Compound, Symmetry, Method, Remark, Result
LaYAu3, Cmcm, DFT-r2SCAN, -, η_Q(La) 0.66
TaZr on amorphous SiO2, -, DFT-r2SCAN, a learned potential made the glass; the effective work function missed its lab check, unrelaxed W_sep 2.447 J m⁻²